Calculated properties

outward diffusion of O at the Rh(100) surface, the most weakly bound atom of an adsorbed layer of 10.4 O atoms/nm² (6 per cell), with the others left on the surface, from its most stable site up to 2.15 Å deep to that on the surface by rev-vdW-DF2 + harmonic transition-state theory (remark: not checked against measurements; the layer reconstructs the surface, and other reconstructions may be lower) -> common logarithm of the first-order rate constant (s⁻¹) at 200 °C 10.0, common logarithm of the first-order rate constant (s⁻¹) at 300 °C 10.5, common logarithm of the first-order rate constant (s⁻¹) at 400 °C 10.8
O-vacancy defect in a-In-Ga-Zn-O of metal composition In:Ga:Zn = 10:1:1 (atomic), mean over samples, Fermi level at the conduction band minimum, against ½O2 by HISS (remark: a learned potential made the glass; not checked against measurements) -> E<sub>f</sub> + E<sub>m</sub> (lowest formation energy, long-range migration barrier), q = +2 3.42 eV
dissociation of adsorbed N<sub>2</sub> into 2 adsorbed N atoms on Co/Si-terminated CoSi<sub>2</sub>(110) by harmonic transition-state theory on optB88-vdW//rev-vdW-DF2 (remark: the same calculation in rev-vdW-DF2 missed its lab check on barriers; a much lower path may exist) -> log10(k<sub>f</sub>/s⁻¹) at 200 °C -7.1, log10(k<sub>f</sub>/s⁻¹) at 300 °C -3.8, log10(k<sub>f</sub>/s⁻¹) at 400 °C -1.5, log10(k<sub>rev</sub>/s⁻¹) at 300 °C, per site at unit coverages -4.4, log10 of the reactive sticking probability at 300 °C -13.7
uncovered (10-10) surface of beta-phase Si<sub>3</sub>N<sub>4</sub>, etch step *NH + HBr(g) → Br (on 1 Si) + *NH-H (HBr splitting its H-Br bond; once the site has reacted with 1 HBr), 1.32 nm² cell by rev-vdW-DF2//r2SCAN+rVV10 (remark: not checked against measurements; a barrierless path may exist; other bonds change too) -> activation energy of the reverse reaction 3.39 eV
gaseous SiI(NMe2), name: (dimethylamido)iodosilicon by PBE0-D3(BJ)//ωB97X-D3(BJ) (remark: not checked against measurements) -> vertical IP 8.43 eV, ionization energy (adiabatic) 8.09 eV, vertical electron affinity 0.24 eV, adiabatic electron affinity EA_ad 0.77 eV, E(neutral) − E(anion) at the anion's equilibrium geometry 1.55 eV
W(110) slab, initially bare, with H surface coverage of 14.2 atoms per square nanometre, 0.85 nm² cell by r2SCAN+rVV10 (remark: this method missed its lab check on level shifts) -> surface work function 4.41 eV, work function change relative to the unmodified surface -0.53 eV
wurtzite AlN co-doped with Mg (33.3% of cation sites) and V (16.7% of cation sites), stress-free, one quasi-random Al24Mg16V8N48 cell, single domain by DFT (LDA) (remark: not checked against measurements; the gap is narrow, which makes responses unsure) -> elastic constant C<sub>11</sub> 284 GPa, elastic constant C<sub>12</sub> 132 GPa, elastic constant C<sub>13</sub> 117 GPa, elastic constant C<sub>33</sub> 162 GPa, elastic constant C<sub>44</sub> 84 GPa
freestanding (001)-oriented Hf<sub>0.5</sub>Zr<sub>0.5</sub>O<sub>2</sub> thin film 6 cation layers thick, cut from the ferroelectric orthorhombic Pca2_1 phase, polar axis c, Hf and Zr in alternate planes, with 2 × (O replaced by 2 F) on each face per 26 Å² cell, faces named by its polarization as cut by r2SCAN+rVV10 (remark: not checked against measurements; the film left that phase as it relaxed, and what it became depends on the search) -> average bond length of 2-fold coordinated F at the negative polar surface 2.11 angstrom, average net Bader charge of F with 2 cation neighbors at the P− surface -0.74 e, average bond length of 3-fold coordinated O at the negative polar surface 2.07 angstrom, average net Bader charge of O with 3 cation neighbors at the P− surface -1.29 e